We ran LDA on a (112̄0)-oriented surface of ordered Cd₀.₄Zn₀.₆S₀.₈Se₀.₂ (R3m) (7.9 Å film) and found that its EA is 4.2 eV.

When ordered PdTe₀.₅Se₁.₅ (P2₁) is calculated with MACE-MPA-0 (machine-learned potential), the B0 is 62 GPa.

As measured, AlAs (F-43m) has a band gap of 2.15 eV (300 K). We ran PBE+D3 on WZ aluminum arsenide and found that its theoretical energy band gap is 1.8 eV.

We ran r²SCAN on CN₃NbTi₃ (R3m) and found that its average DOS within approximately ±0.4 eV of the Fermi level is 0.378 states/eV per atom.

We ran LDA on a (1 0 0)-oriented surface of thorium oxyselenide (ThOSe) (P4/nmm) (8.0 Å film) (remark: doubtful: it includes the strain energy of another functional's geometry) and found that its surface energy per unit area is 1.2 J/m^2.

When a (101̄0)-oriented surface of Ni₂RuSi₆ (P3̄m1) (10.0 Å film) is calculated with GGA-PBEsol, the average DOS within approximately ±0.2 eV of the Fermi level is 0.328 states/eV per atom.

When a (0 1 0)-oriented surface of AlGaS₃ (Cc) (12.8 Å film) is calculated with PW91, the EA is 4.2 eV.

We ran AM05 on a Nb-for-Hf substitution (Nb_Hf) in CHfMoO (P3m1) (25% Nb) and found that its average DOS within approximately ±0.4 eV of the Fermi level is 0.402 states/eV per atom.

When the (0001) surface of hexagonal diamond Sn (P63/mmc) (15.1 Å film, hydrogen-capped) is calculated with rSCAN (remark: doubtful: it includes the strain energy of another functional's geometry), the γ (relative to bulk and molecular H₂) is 0.370 J/m^2.

When a neutral K vacancy in K2AlF5 (P4/mmm) (32-atom cell) is calculated with AM05, the net spin magnetization integrated over the cell is 1 μB and the maximum local spin moment is 0.064 μB.

When a (1 1 0)-oriented surface of ordered HgSe₀.₅Te₀.₅ (Pmc2₁) (7.7 Å film) is calculated with HSE06, the theoretical smallest valence-to-conduction band gap at the same k-point is 1.276 eV.

When a (112̄0)-oriented surface of C₂SiTi (P3m1) (6.5 Å film) is calculated with GGA-PBEsol, the mean nearest-neighbour distance is 1.865 Å, the distance between the top and bottom atomic planes of the slab is 5.100 Å and the smallest interatomic separation is 1.794 Å.